Calculated properties

Task: estimate the r²SCAN on HSE06 geometries result for a defect pair of a cadmium atom occupying a gallium lattice site and a vacancy on the nitrogen sublattice in alpha-GaN (+1 charge state, S = 1/2, symmetry close to Cs) (remark: this charge is never the stable one).
Answer: integrated spin density summed over all Cd sites 0.16 electrons, integrated spin density summed over all Ga sites 0.43 electrons and integrated spin density summed over all N sites 0.40 electrons